DFT-PBEsol predicts that AlCsC₂S₃O₃ (space group P1) (remark: doubtful) has a hole eff. mass (directional harmonic avg.) of 1.158 m_e. DFT-HSE06 gives YSr₃O (space group Pm-3m) a wavenumber of the lowest-lying optical phonon at the Brillouin zone centre (negative if imaginary) of -90.93 1/cm. r²SCAN+rVV10 predicts that Ga₃In₂NAs₄ (space group R3m) ((0001) plane strained biaxially by +2%) has an average volume per atom of 22.7 Å³ per atom. DFT-r2SCAN gives PtMo₂Ta (space group Ama2) a ΔHf of -0.26 eV per atom. DFT-r2SCAN predicts that Cu₂GeSeTe₂ (space group Cm) has a unit-cell parameter a of 7.107 angstrom, a cell length b of 12.41 angstrom, a c lattice constant of 4.241 angstrom, a volumetric mass density of 5.904 g/cm³, an average nearest-neighbor distance of 2.474 angstrom and an average nearest-neighbor distance around Se (CN = 4) of 2.473 angstrom. DFT-HSE06 predicts that B₄P₂BiSb (space group P-4m2) has an elastic stiffness constant C13 of 65.72 GPa, an elastic stiffness constant C33 of 262.1 GPa, an elastic stiffness constant C44 of 126.4 GPa, a Poisson's ratio from the Hill-averaged bulk and shear moduli of 0.161, a polycrystalline longitudinal elastic wave velocity vl of 6.803 km/s and a polycrystalline transverse sound velocity of 4.323 km/s. HISS predicts that ordered ZrS₁.₇₅Te₀.₂₅ (space group R3m) has an electron effective mass of 0.33 m_e. DFT-r2SCAN predicts that IrLiTl₂Cl₆ (space group I4/m) has a GH of 8.80 GPa, an E_VRH of 24.06 GPa, an elastic stiffness constant C11 of 50.94 GPa, an elastic stiffness constant C12 of 17.35 GPa and an elastic stiffness constant C13 of 26.45 GPa.